| Formula | Symmetry | System | Method | Remark | Result |
|---|---|---|---|---|---|
| MgFeCr4O8 | Imm2 | [100] axis strained uniaxially by -0.75% | r²SCAN | - | total magnetic moment per atom 0.3 μB/atom |
| NaSr2OsS6 | Fm-3m | at 3 GPa | GGA-PBEsol | - | density of states N(E) averaged over approximately E_F ± 0.2 eV 0.804 states/eV per atom |
| MgBeSe4 | P21/c | - | PET-OMAD-S (machine-learned potential) | - | bulk modulus K 65 GPa |
| Pt2Al | P-3m1 | fixed Ni2Al cell | vdW-DF | - | computed band-gap energy 0.0 eV |
| Cs2PtC2 | P-3m1 | - | GGA-PBEsol | doubtful | hole effective mass (harmonic mean over directions) 0.358 m₀ |
| Hg2SSe | Amm2 | - | r2SCAN+rVV10 | - | density of states N(E) averaged over approximately E_F ± 0.2 eV 0.325 states/eV per atom; average electron speed at the Fermi level 6.062 10⁵ m/s |
| Mg2TiGeO6 | R3 | -3% equibiaxial strain in (0001) | HSE06 | - | computed band-gap energy 5.3 eV |
| In8Se7S | P3m1 | +0.75% shear strain between [11-20] and [0001] | PBE+D3(BJ) | - | CBM effective mass 0.07 m₀ |
| YScSi2O7 | C2 | +2.4% equibiaxial strain in (001) | PET-MAD-S 1.6 (machine-learned potential) | - | strain energy E_s 9.540 meV/atom; mean in-plane stress σ_∥ (positive = tensile) 5.143 GPa |
| GaAlSb2 | P3m1 | - | MACE-MPA-0 (machine-learned potential) | - | atomic volume 30 Å^3/atom |
| InAlSb2 | Cm | +0.75% equibiaxial strain in (010) | GGA-PBEsol | - | atomic volume 32 Å^3/atom |
| CsLiNiF6 | F-43m | - | MACE-MPA-0 (machine-learned potential) | - | lowest Γ-point phonon frequency excluding acoustic modes (imaginary reported as negative) -125.3 1/cm |